Simulation summary

Calculations on the AcMgSi(0001) surface in P6₃/mmc with r2SCAN yield a surface energy γ of 0.81 J/m2.
Calculations on the (101) surface of Hf2Al in I4/mcm with r2SCAN yield a surface energy γ of 1.97 J/m2.
Calculations on the BaY₂NiO₅(001) surface in P4/mbm (no spin) with r2SCAN yield a surface energy γ of 1.57 J/m2.
Calculations on the Cs₂SnF₄(110) surface in I4mm with r2SCAN+rVV10 (remark: may be polar) yield a surface energy γ of 0.58 J/m2.
Calculations on the HfZr₂(201) surface in Cmcm with r2SCAN yield a surface energy γ of 2.01 J/m2.
With r2SCAN+rVV10, we obtain for the MgH₂F₄(331) surface in Fdd2 a surface energy γ of 0.43 J/m2.
With r2SCAN, we obtain for the Zn₄P₆ON₁₂(111) surface in I-43m (remark: may be polar) a surface energy γ of 2.25 J/m2.
Calculations on the (110) surface of TiW4As4 in I4/m with r2SCAN yield a surface energy γ of 1.32 J/m2.
With r2SCAN+rVV10, we obtain for the KCu(OH)₂(11-1) surface in P2₁/c (remark: perhaps lowered by a distortion) a surface energy γ of 0.25 J/m2.
With r2SCAN+rVV10, we obtain for the BeCN₂(010) surface in Pnma a surface energy γ of 0.77 J/m2.
Calculations on the ScTiRu₂(331) surface in Fm-3m with r2SCAN+rVV10 yield a surface energy γ of 2.82 J/m2.
With r2SCAN+rVV10, we obtain for the CuTcO₄(100) surface in I-4 a surface energy γ of 0.33 J/m2.
Calculations on the HfNF(111) surface in Fdd2 with r2SCAN yield a surface energy γ of 1.05 J/m2.
With r2SCAN+rVV10, we obtain for the CsHf₃ZrN₅(0001) surface in P6₃mc (another cut) a surface energy γ of 1.40 J/m2.
Calculations on the LiY₂CI₂(10-13) surface in P-3m1 with r2SCAN yield a surface energy γ of 0.53 J/m2.
When Pb (fcc, Fm-3m) is measured, the mean surface energy is 0.61 J/m² (best value, extrapolated to 0 K). With r2SCAN, we obtain for the hcp Pb(20-21) surface (remark: perhaps lowered by a distortion) a surface energy γ of 0.31 J/m2.
With r2SCAN+rVV10, we obtain for the (001) surface of BaTa2O6 in P4/mmm a surface energy γ of 1.25 J/m2.
Calculations on the CaPdH(111) surface in Cmcm with r2SCAN yield a surface energy γ of 0.65 J/m2.
With r2SCAN, we obtain for the KIr₂B₂H(001) surface in P4/mmm (another cut) a surface energy γ of 0.73 J/m2.
Calculations on the B2 SmRh(211) surface with PBE yield a surface energy γ of 1.17 J/m2.
With r2SCAN, we obtain for the Lu₂OsIr(311) surface in Fm-3m a surface energy γ of 1.91 J/m2.
With r2SCAN+rVV10, we obtain for the Th₂PtSn₂Ge(112) surface in Imm2 (remark: perhaps lowered by a distortion) a surface energy γ of 0.84 J/m2.
With r2SCAN, we obtain for the YPtP(0001) surface in P-6m2 a surface energy γ of 1.71 J/m2.
Calculations on the Cd₂SbCl₇(10-17) surface in R-3m with r2SCAN+rVV10 yield a surface energy γ of 0.10 J/m2.